First-principles data

The reaction Ge2H6(g) → GeH3* + GeH3* (dissociative adsorption; the two halves go to facing atoms of two dimer rows) at whichever two nearby dimer atoms give the lowest path (bare Ge and bare Ge) on clean Si(001)-2×1, with its top two layers of Ge (2.36 nm² cell) was studied in transition-state theory on RPBE//r²SCAN+rVV10 (remark: r2SCAN+rVV10 missed its lab check on barriers), where its log10 of the reaction rate per free site in s⁻¹ from the gas at 1 Torr and 400 °C equals -7.1, its log10 of the reaction rate per free site in s⁻¹ from the gas at 1 Torr and 600 °C equals -5.1, its log10 of the reaction rate per free site in s⁻¹ from the gas at 1 Torr and 800 °C equals -3.8 and its log10 of the reaction rate per free site in s⁻¹ from the gas at 1 Torr and 1000 °C equals -2.9.
The reaction O-SiH3* + O3 → O-SiH2(OOOH)* (oxidant's insertion; following O-H* + SiH3(NiPr2) → O-SiH3* + HNiPr2; the grafted Si is bonded to one O of the surface) on alpha-cristobalite SiO2 (101) surface, single silanol coverage 4.9 /nm² (in-plane supercell area 1.63 nm²) was studied in transition-state theory on rev-vdW-DF2//r²SCAN+rVV10 (remark: not checked against measurements; one determinant describes ozone poorly), where its log10 of the reaction rate per free site in s⁻¹ from the gas at 1 Torr and 100 °C equals 1.6, its log10 of the reaction rate per free site in s⁻¹ from the gas at 1 Torr and 200 °C equals 1.8, its log10 of the reaction rate per free site in s⁻¹ from the gas at 1 Torr and 300 °C equals 1.9, its log10 of the reaction rate per free site in s⁻¹ from the gas at 1 Torr and 400 °C equals 2.1, its log10(k/s⁻¹) from the adsorbed state at 100 °C equals 8.7 and its log10(k/s⁻¹) from the adsorbed state at 200 °C equals 9.4.
The reaction Si3H8(g) + H* → Si2H5* + SiH4(g) (exchange with a surface group; the molecule's Si atom gives one of its own H atoms to the leaving group, and takes the surface's) at a surface Ge atom on Ge(111)-H surface (in-plane supercell area 1.25 nm²) was studied in transition-state theory on ωB97M-V//r²SCAN+rVV10 (remark: not checked against measurements), where its log10 of the reaction rate per free site in s⁻¹ from the gas at 1 Torr and 300 °C equals -10.3, its log10 of the reaction rate per free site in s⁻¹ from the gas at 1 Torr and 400 °C equals -8.5, its log10 of the reaction rate per free site in s⁻¹ from the gas at 1 Torr and 500 °C equals -7.2, its log10(k/s⁻¹) from the adsorbed state at 300 °C equals -2.2, its log10(k/s⁻¹) from the adsorbed state at 400 °C equals -0.1 and its log10(k/s⁻¹) from the adsorbed state at 500 °C equals 1.5.
The etch step (*Si)2(*SiCl)CCl + HCl(g) → (*Si)(*SiCl)CHCl + *SiCl (HCl breaking the C-Si back bond; C in place of the reacting Si atom) on Si(100)-(2×1), with one Cl on each dimer atom (1.18 nm² cell) was studied in transition-state theory on rev-vdW-DF2//r²SCAN+rVV10 (remark: r2SCAN+rVV10 missed its lab check on barriers; a higher saddle may lie on the way), where its log10 of the reaction rate per free site in s⁻¹ from the gas phase at 1 Torr and 25 °C equals -24.4, its log10 of the reaction rate per free site in s⁻¹ from the gas phase at 1 Torr and 250 °C equals -12.8, its log10 of the reaction rate per free site in s⁻¹ from the gas phase at 1 Torr and 600 °C equals -6.5, its log10(k/s⁻¹) for barrier crossing from the adsorbed state at 25 °C equals -18.2 and its log10(k/s⁻¹) for barrier crossing from the adsorbed state at 250 °C equals -5.8.